Calculated properties

With r²SCAN, we obtain for an N vacancy in a stack of amorphous HfO2 sandwiched between TaN(001) electrodes, with an excess of 4.8 O per nm² (at a depth of 4.4 Å into the electrode from interface 1, bonded to 6 Ta, 8.0×10¹³ cm⁻²) (remark: one site in one model) a shortest Ta-Ta distance across the vacancy of 2.85 Å.